Calculated properties

crystal, space group, system, functional, remark, result
Ti2Ni3, Cmcm, "Pt substituting for Ni (next to 7 Ni and 5 Ti), 16.7% Pt", DFT-r2SCAN, -, average DOS within approximately ±0.4 eV of the Fermi level 0.717 states/eV per atom
FeCo5Zn2, I4/mmm, "(100)-oriented surface, 7.9 Å thick film", DFT-PBEsol, -, specific surface energy 2.32 J m-2
Nb3WMo2, Imma, "(001) surface, 20.3 Å film", DFT-r2SCAN, -, average DOS within approximately ±0.2 eV of the Fermi level 0.724 states/eV per atom
Lu2NbVO8, I-4m2, -, DFT-r2SCAN, -, enthalpy of formation -3.31 eV per atom
AuSb2S2, P21/m, -, rVV10, -, cell volume per atom 24.7 Å^3/atom
ordered Sn0.5Si1.5GeC, Fmm2, "Si(i)^0, 32-atom cell, chemical potentials of the pure elements", r²SCAN+SOC, doubtful: it includes the strain energy of another functional's geometry, formation enthalpy 2.16 eV
CaMg4Ag2, P42/mnm, "neutral N interstitial, 28-atom cell, from the pure elements", optPBE-vdW, doubtful: it includes the strain energy of another functional's geometry, formation enthalpy -0.54 eV
Mo2S3Se, Pmc21, "sheet, 2 layers", PET-OMat-S+D3(BJ) (machine-learned potential), -, cleavage energy 0.54 J m-2
NiSi, Pmmn, "Co(Ni), on 1 of 16 sublattice sites", r²SCAN+rVV10, doubtful: it includes the strain energy of another functional's geometry, substitution energy E_sub -0.05 eV
CaCoNi2Ga4, R-3m, -, DFT-HSE06, doubtful: it includes the strain energy of another functional's geometry, enthalpy of formation -0.33 eV per atom
Co2Cu5, R-3m, -, MACE-MPA-0 (machine-learned potential), -, enthalpy of formation 0.03 eV per atom
CrMn2Ni, Fm-3m, "(110)-oriented surface, 8.0 Å thick film", rMS-RPBEl, doubtful, average DOS within approximately ±0.2 eV of the Fermi level 0.622 states/eV per atom; electron spin polarization in an energy window around E_F 0.73 %; maximum atom-resolved spin moment 3.583 μ_B
ZrTa2MoS8, Pmm2, "Mo(Ta)^0 (site 2 of 2), 24 atoms/cell", DFT-r2SCAN, -, average DOS within approximately ±0.4 eV of the Fermi level 0.266 states/eV per atom; electron spin polarization in an energy window around E_F 22.12 %; net spin magnetization integrated over the cell 2.016 μ_B; maximum atom-resolved spin moment 0.350 μ_B
Co2AgAl4, R3m, -, PBEsol+DMFT, -, largest persistent d-electron local moment in the paramagnet 0.407 μ_B; maximum short-time (τ = 0) d-shell moment 1.448 μ_B; quasiparticle mass renormalization 1.679
Nb8Sn, I4/mmm, "(110) surface, 13.9 Å film", DFT-PBEsol, -, average DOS within approximately ±0.2 eV of the Fermi level 1.197 states/eV per atom
Co3GaAl2, P4/mmm, "Hg(Ga), on 1 of 4 sublattice sites", DFT-r2SCAN, -, average DOS within approximately ±0.4 eV of the Fermi level 0.459 states/eV per atom